formula	symmetry	case	functional	result	experimental value
Ca2GeN	Cmcm	-	r2SCAN	average Bader charge of Ca 1.38 e; average Bader charge of Ge -0.80 e; average Bader charge of N -1.96 e	-
Rb4K2SbAs	P-6m2	-	r²SCAN+rVV10	me* 0.17 m_0	-
CaAgPuCl6	P-31c	-	r²SCAN+rVV10	Ca–Cl nearest-neighbor distance 2.72 Å; Pu–Cl nearest-neighbor distance 2.72 Å; Ag–Cl nearest-neighbor distance 2.76 Å	-
La2CdCoO6	R-3	-	r²SCAN+U	energy above the ground-state hull 46 meV per atom; ρ 7.12 g/cm³	-
LiTi2(AsO4)3	#167	-	r2SCAN	calculated Eg (direct) 2.95 eV	-
TaCoRuGa	F-43m	-	r2SCAN	Co–Ga nearest-neighbor distance 2.62 Å; Ta–Ru nearest-neighbor distance 2.62 Å	-
Ni2HfSnO6	#146	119Sn Mössbauer spectroscopy	r2SCAN	isomer shift (IS) at the Sn site relative to CaSnO3 or SnO2 0.19 mm/s; quadrupole splitting ΔEQ of Sn -0.22 mm/s; EFG tensor eigenvalue Vzz for Sn 2.65 ×10²¹ V/m²; η of the EFG at Sn 0.00	-
tau7-Fe2Al3Si3	-	-	r2SCAN	stiffness matrix element C11 289 GPa; stiffness matrix element C12 105 GPa; stiffness matrix element C13 78.8 GPa; stiffness matrix element C22 248 GPa; stiffness matrix element C23 86.3 GPa; stiffness matrix element C33 345 GPa	-
CeGaO3	#62	-	r²SCAN+U shifted to the HSE06 gap	n (E ∥ a, λ = 589 nm) 2.06; refractive index along the b axis at 589 nm 2.06; refractive index nc at 589 nm 2.09	-
Ca3RhBi2	#62	-	r²SCAN+rVV10	n(Rh 4d) per atom summed over filled states 8.8; occupied Rh 4d band center relative to the Fermi level -1.64 eV; n(Bi 6s) per atom summed over filled states 1.8; occupied Bi 6s band center relative to the Fermi level -10.66 eV; n(Bi 6p) per atom summed over filled states 4.5; occupied Bi 6p band center relative to the Fermi level -2.12 eV	-
ordered RbK0.5Na0.5O	#72	-	r²SCAN shifted to the HSE06 gap	static refractive index n(0) 1.74; ion-clamped dielectric constant 3.03; n(589 nm) 1.79; Δn (long-wavelength limit) 0.031; birefringence Δn at 589 nm 0.039; Abbe no. 19	-
La2O2Te	#139	-	GW (G₀W₀@r²SCAN)	calculated Eg (direct) 3.92 eV; quasiparticle weight at the valence band maximum 0.79; Z(CBM) 0.80; calculated Eg^SOC 3.18 eV; calculated minimum vertical band gap in the presence of SOC 3.66 eV	-
K5U2O4F9	C2/c	-	r²SCAN shifted to the HSE06 gap	static refractive index n(0) 1.56; ion-clamped dielectric constant 2.42; n(589 nm) 1.57; Δn (long-wavelength limit) 0.109; birefringence Δn at 589 nm 0.111; Abbe no. 55	K5U2O4F9 (phase not stated): refractive index = 1.479 (at 589 nm, least principal value)
CaBi2O4	R-3m	-	r²SCAN+rVV10	me* 1.30 m_0	-
ThV2O7·2H2O	#2	-	r2SCAN	average atomic basin volume of thorium from Bader analysis 16.8 Å^3; average atomic basin volume of vanadium from Bader analysis 7.7 Å^3; average atomic basin volume of oxygen from Bader analysis 16.6 Å^3; average atomic basin volume of hydrogen from Bader analysis 1.8 Å^3	-
Pd8Cu2Te	#12	-	r2SCAN	imaginary dielectric function ε2 (interband only) at 0.5 eV 102; imaginary dielectric function ε2 (interband only) at 0.75 eV 66; imaginary dielectric function ε2 (interband only) at 1 eV 46; imaginary dielectric function ε2 (interband only) at 1.25 eV 35; imaginary dielectric function ε2 (interband only) at 1.5 eV 30; imaginary dielectric function ε2 (interband only) at 2 eV 21	-